Computed values

crystal; symmetry; method; result
Sc5B4N3; P-3m1; r2SCAN; "density 4.00 g/cm³; energy above competing phases 18 meV/atom; cohesive energy 6.46 eV/atom; states at Fermi level 0.17 per eV per atom"
ZnBi₃PbLi₃Cl₁₆; P4̄, no. 81; r2SCAN+rVV10; "density 4.32 g/cm³; cohesive energy 3.06 eV/atom"